Calculated properties

Calculations on Zr2NO [R-3m, no. 166] with SevenNet-0 (machine-learned potential) yield a formation energy of -1.98 eV per atom.
Calculations on In3PAs2 [P3m1, no. 156] (+2% uniaxial strain along [0001]) with PET-OMat-S (machine-learned potential) (remark: without LO-TO splitting) yield a highest zone-center phonon of 282 cm⁻¹.
Calculations on NbWS2Se2 [P-6m2, no. 187] (+3% uniaxial strain along [11-20], other dimensions held) with optB88-vdW yield a density of states within about 0.2 eV of the Fermi level of 0.457 states/eV per atom.
Calculations on CoPd3 [Pm-3m] with PBE yield a magnetic moment of 0.76 μB per atom. Measurements on CoPd3 (phase not stated) find a saturation moment per atom of 0.84 μB.